DFT results

c-elemental silicon, In_Si, optimal growth conditions for doping, In at 0 eV and Si at 0 eV on a chemical-potential scale where the pure elements are 0 | r2SCAN with HSE06 band edges (remark: not checked against measurements) | E_form at the VBM (q = 0) 1.78 eV | E_form at the VBM (q = -1) 2.01 eV | energy of defect formation with the Fermi level at the gap centre 1.44 eV
boron nitride (F-43m), Ru_i, at the chemical-potential limit giving the lowest formation energy, Δμ(Ru) = 0 eV (elemental reference) | r2SCAN with HSE06 band edges (remark: a lower state may be missing; an unsure finite-size correction; not checked against measurements) | E_form at the VBM (q = +3) 12.40 eV | E_form at the VBM (q = +2) 11.71 eV | energy of defect formation with the Fermi level at the gap centre 17.50 eV
rhombohedral BaTiO3 (R3m), Ga on Ti's site, in the growth that favours it most, with chemical potentials relative to the elements of -3.99 eV for Ga and -8.9 eV for Ti | r2SCAN with HSE06 band edges + a polaron self-interaction correction (remark: not checked against measurements) | E_form at the VBM (q = 0) 1.63 eV
wurtzite indium mononitride, Cu_In, for atomic reservoirs at Δμ(Cu) = -0.23 eV and Δμ(In) = 0 eV, zero being the pure element | r2SCAN with HSE06 band edges (remark: an unsure finite-size correction; not checked against measurements) | E_form at the VBM (q = +2) 2.70 eV | E_form at the VBM (q = +1) 3.04 eV | E_form at the VBM (q = 0) 3.66 eV | E_form at the VBM (q = -1) 4.83 eV | energy of defect formation with the Fermi level at the gap centre 3.38 eV
rutile (titanium(IV) oxide), W_i, using elemental reference phases for the atomic chemical potentials | HSE06 (remark: a lower state may be missing; the guest may have taken a host atom's site; a hybrid suits this metal reservoir poorly; not checked against measurements) | E_form at the VBM (q = +4) -9.44 eV
ZrSiO4 (I41/amd), Mg on Zr's site, in the growth that favours it most, with chemical potentials relative to the elements of -5.19 eV for Mg and -9.29 eV for Zr | r2SCAN with HSE06 band edges (remark: not checked against measurements) | E_form at the VBM (q = 0) 5.00 eV | E_form at the VBM (q = -2) 7.13 eV | energy of defect formation with the Fermi level at the gap centre 0.68 eV
gamma-indium(II) selenide (R3m), Al_i, at the chemical-potential limit giving the lowest formation energy, Δμ(Al) = -0.72 eV (elemental reference) | r2SCAN+rVV10 with HSE06 band edges + a hydrogenic model with r2SCAN's band mass (remark: a lower state may be missing; not checked against measurements) | E_form at the VBM (q = 0) 1.87 eV
ZnInGaO4 (R3m), B on Ga's site, in the growth that favours it most, with chemical potentials relative to the elements of -2.19 eV for B and -0.8 eV for Ga | r2SCAN with HSE06 band edges (remark: not checked against measurements) | E_form at the VBM (q = +2) 0.84 eV | E_form at the VBM (q = 0) 2.17 eV | energy of defect formation with the Fermi level at the gap centre 2.17 eV
hafnium zirconate (Cmmm), W_i, at the chemical-potential limit giving the lowest formation energy, Δμ(W) = 0 eV (elemental reference) | r2SCAN with HSE06 band edges (remark: a lower state may be missing; an unsure finite-size correction; not checked against measurements) | E_form at the VBM (q = +6) -12.75 eV | E_form at the VBM (q = +5) -10.48 eV | E_form at the VBM (q = +4) -8.03 eV | energy of defect formation with the Fermi level at the gap centre 2.57 eV
2H-molybdenum(IV) sulfide (P6_3/mmc), Sb_S, optimal growth conditions for doping, Sb at -0.04 eV and S at -1.44 eV on a chemical-potential scale where the pure elements are 0 | r2SCAN+rVV10 with HSE06 band edges + a hydrogenic model with r2SCAN's band mass (remark: not converged with the cell's size; not checked against measurements) | E_form at the VBM (q = 0) 1.32 eV
corundum-type gallia, P_i, at the chemical-potential limit giving the lowest formation energy, Δμ(P) = -0.71 eV (elemental reference) | r2SCAN with HSE06 band edges (remark: a lower state may be missing; not checked against measurements) | E_form at the VBM (q = +1) 2.46 eV | E_form at the VBM (q = -1) 11.85 eV
ζ-niobia, H_O, 8f site coordinated to 2 Nb atoms, average bond length 1.94 Å, growth conditions giving the lowest formation energy, with H and O chemical potentials of -0.71 and -3.19 eV referenced to the elemental phases | r2SCAN with HSE06 band edges (remark: not checked against measurements) | E_form at the VBM (q = +1) -1.61 eV | energy of defect formation with the Fermi level at the gap centre 0.42 eV
zinc-blende GeSi, Br_Ge, optimal growth conditions for doping, Br at -1.15 eV and Ge at 0 eV on a chemical-potential scale where the pure elements are 0 | r2SCAN with HSE06 band edges (remark: not checked against measurements) | E_form at the VBM (q = +2) 3.79 eV | E_form at the VBM (q = -3) 8.49 eV
4H-carborundum, K_C, Wyckoff site 2b, CN = 4 (Si), d_avg = 1.88 Å, elemental reservoirs | HSE06 (remark: not checked against measurements) | E_form at the VBM (q = 0) 12.71 eV | E_form at the VBM (q = -2) 17.93 eV
zinc-blende indium monoarsenide, P_In, optimal growth conditions for doping, P at 0 eV and In at -0.72 eV on a chemical-potential scale where the pure elements are 0 | r2SCAN+rVV10 with HSE06 band edges (remark: not checked against measurements) | E_form at the VBM (q = +2) 0.79 eV | energy of defect formation with the Fermi level at the gap centre 1.21 eV
Al3N4Y (Cm), O_i, ordered alloy, at the chemical-potential limit that minimizes the defect formation energy, μ_O = -4.53 eV referenced to the element | r2SCAN with HSE06 band edges (remark: a lower state may be missing; the host itself is unstable; the chemical potentials are unsure; not checked against measurements) | E_form at the VBM (q = 0) 3.33 eV | E_form at the VBM (q = -1) 5.69 eV | E_form at the VBM (q = -2) 7.81 eV